Computed values

| formula | system | method | remark | result |
|---|---|---|---|---|
| reaction Ti(N(CH3)2)3(Cp)* → Ti(N(CH3)2)3* + (Cp)* on Si-terminated C54-TiSi2(111) precovered with 2.8 (Cp) per nm² | 1.82 nm² cell | harmonic transition-state theory on r²SCAN+rVV10//rev-vdW-DF2 | the same calculation in rev-vdW-DF2 missed its lab check on clean surfaces' barriers; may be too fast, as any rise to the separated fragments isn't counted | 200 °C forward rate constant, log10(k/s⁻¹) -18.7; 300 °C forward rate constant, log10(k/s⁻¹) -13.5; 400 °C forward rate constant, log10(k/s⁻¹) -9.8; log10 of the reactive uptake coefficient at 300 °C, excluding site blocking by the layer -25.3 |
| the reaction TaBr5* → TaBr4* + Br* on Al-terminated Al3Ta(110) precovered with 3.6 CH3CH(CH2)CH3 per nm² | 1.4 nm² cell | harmonic transition-state theory on rev-vdW-DF2 | this method missed its lab check on clean surfaces' barriers; the layer rearranges into a higher form than its reference, and a lower one may exist; may be too fast, as any rise to the separated fragments isn't counted | 200 °C forward rate constant, log10(k/s⁻¹) 7.2; 300 °C forward rate constant, log10(k/s⁻¹) 8.2; 400 °C forward rate constant, log10(k/s⁻¹) 8.9 |
| H elimination from adsorbed SiH3CH3 to adsorbed SiH2CH3 on Si-terminated RhSi(011) (MnP-type, lattice axes b < a < c) carrying 10.1 F/nm² | 1.58 nm² cell | harmonic transition-state theory on RPBE//rev-vdW-DF2 | the surface itself rearranges; the layer rearranges into a lower form than its reference; the layer has a lower arrangement that the search missed; counts from the reactant's rearranged layer; may include a further rebuilding of the surface; the barrier may be too low, as DFT didn't follow the whole path; the reactant is unbound in this method, so this means little | 200 °C forward rate constant, log10(k/s⁻¹) 9.1; 300 °C forward rate constant, log10(k/s⁻¹) 9.6; 400 °C forward rate constant, log10(k/s⁻¹) 10.0 |
| reaction IrCp(CO)2* → IrCp(CO)* + CO* on Ir(211) precovered with 1.6 (Cp) per nm² | 1.82 nm² cell | harmonic transition-state theory on rev-vdW-DF2 | this method missed its lab check on clean surfaces' barriers; may be too fast, as any rise to the separated fragments isn't counted | 200 °C forward rate constant, log10(k/s⁻¹) 12.5; 300 °C forward rate constant, log10(k/s⁻¹) 12.6; 400 °C forward rate constant, log10(k/s⁻¹) 12.6; log10 of the reactive uptake coefficient at 300 °C, excluding site blocking by the layer 0.0 |